Calculated properties

compound & space group & theory & remark & result & expt. \\
\hline
tantalum tungsten selenide TaWSe4 & No. 10 & rev-vdW-DF2 & - & mass per unit volume 8.911 g cm⁻³; average distance from each atom to its closest neighbor 2.574 angstrom; unit-cell parameter a 5.856 angstrom; b-axis lattice constant 3.391 angstrom; lattice constant c 6.388 angstrom; conventional-cell β 90.27 ° & W0.50Ta0.50Se2 (alloy, CdCl2 type, R-3m): density = 8.999 g/cm³ (powder, X-ray density) \\
magnesium zinc tin oxide MgZnSn2O6 & No. 146 & DFT (PBE) & - & mass per unit volume 5.943 g cm⁻³; average distance from each atom to its closest neighbor 2.060 angstrom; unit-cell parameter a 5.350 angstrom; lattice constant c 14.30 angstrom; ⟨d⟩ from the Sn site to its 6 NNs 2.109 angstrom & - \\
K3Br2I & I4/mmm & DFT (PBEsol) & - & mass per unit volume 2.938 g cm⁻³; average distance from each atom to its closest neighbor 3.286 angstrom; unit-cell parameter a 4.765 angstrom; lattice constant c 20.11 angstrom; ⟨d⟩ from the K site to its 6 NNs 3.364 angstrom & - \\
SnTe2 & P63mc & r2SCAN+D3(BJ) & - & mass per unit volume 6.528 g cm⁻³; average distance from each atom to its closest neighbor 2.964 angstrom; unit-cell parameter a 4.152 angstrom; lattice constant c 12.74 angstrom; ⟨d⟩ from the Te site to its 3 NNs 2.966 angstrom & - \\
zinc metagermanate & No. 12 & DFT (PBEsol) & - & mass per unit volume 5.888 g cm⁻³; average distance from each atom to its closest neighbor 1.885 angstrom; unit-cell parameter a 11.57 angstrom; b-axis lattice constant 2.974 angstrom; lattice constant c 6.276 angstrom; conventional-cell β 103.6 ° & - \\
zinc-blende SiGe & F-43m & DFT (PBEsol) & - & mass per unit volume 3.940 g cm⁻³; average distance from each atom to its closest neighbor 2.398 angstrom; unit-cell parameter a 5.537 angstrom; shortest interatomic distance involving Si 2.398 angstrom & - \\
SSe3W2 & No. 187 & PBE+D3(BJ) & - & mass per unit volume 9.191 g cm⁻³; average distance from each atom to its closest neighbor 2.493 angstrom; unit-cell parameter a 3.245 angstrom; lattice constant c 25.23 angstrom & - \\
yttrium orthoborate & No. 167 & DFT (PBE) & - & mass per unit volume 5.772 g cm⁻³; average distance from each atom to its closest neighbor 1.861 angstrom; unit-cell parameter a 4.955 angstrom; lattice constant c 11.99 angstrom; ⟨d⟩ from the B site to its 6 NNs 1.755 angstrom & - \\
TiBiFe2O6 & R3 & DFT (PBEsol) & not the ground state & mass per unit volume 6.718 g cm⁻³; average distance from each atom to its closest neighbor 1.979 angstrom; unit-cell parameter a 5.295 angstrom; lattice constant c 14.19 angstrom; ⟨d⟩ from the Ti site to its 6 NNs 1.990 angstrom & - \\
Rh & Fm-3m & DFT (PBE) & - & mass per unit volume 12.14 g cm⁻³; average distance from each atom to its closest neighbor 2.710 angstrom; unit-cell parameter a 3.833 angstrom; ⟨d⟩ from the Rh site to its 12 NNs 2.710 angstrom & density = 12.44 g/cm³ (at STP), a = 3.79 Å (fcc, 298 K) \\
S3SeSnZr & No. 156 & PBE+D3(BJ) & - & mass per unit volume 4.653 g cm⁻³; average distance from each atom to its closest neighbor 2.588 angstrom; unit-cell parameter a 3.675 angstrom; lattice constant c 11.75 angstrom; ⟨d⟩ from the Zr site to its 6 NNs 2.616 angstrom & - \\
α-elemental bismuth & - & DFT (PBE) & - & mass per unit volume 9.436 g cm⁻³; average distance from each atom to its closest neighbor 3.106 angstrom; unit-cell parameter a 4.583 angstrom; lattice constant c 12.13 angstrom; ⟨d⟩ from the Bi site to its 3 NNs 3.106 angstrom & density = 9.8 g/cm³ (A7, 293 K), a = 4.546, c = 11.862 Å (rhombohedral, 298 K, hexagonal axes) \\
rubidium calcium zinc fluoride Rb2CaZnF6 & No. 123 & DFT (PBEsol) & - & mass per unit volume 4.112 g cm⁻³; average distance from each atom to its closest neighbor 2.252 angstrom; unit-cell parameter a 4.326 angstrom; lattice constant c 8.425 angstrom; ⟨d⟩ from the Rb site to its 12 NNs 3.033 angstrom & - \\
GeSe2Zn & No. 99 & r2SCAN+rVV10 & - & mass per unit volume 5.192 g cm⁻³; average distance from each atom to its closest neighbor 2.543 angstrom; unit-cell parameter a 4.913 angstrom; lattice constant c 3.922 angstrom; ⟨d⟩ from the Zn site to its 4 NNs 2.480 angstrom & - \\
AlB5P6 & No. 187 & PBE+D3(BJ) & - & mass per unit volume 2.175 g cm⁻³; average distance from each atom to its closest neighbor 1.938 angstrom; unit-cell parameter a 3.356 angstrom; ⟨d⟩ from the P site to its 3 NNs 1.938 angstrom & - \\
PbSeSn2Te2 & No. 11 & DFT (PBE) & - & mass per unit volume 6.753 g cm⁻³; average distance from each atom to its closest neighbor 3.106 angstrom; unit-cell parameter a 7.762 angstrom; b-axis lattice constant 4.486 angstrom; lattice constant c 11.00 angstrom; conventional-cell β 90.01 ° & - \\